First-principles data

Compound, Symmetry, Method, Density of states at the Fermi energy [per eV per atom]
Cr4 Mo1 V5, "P4/mmm, #123", r²SCAN, 0.89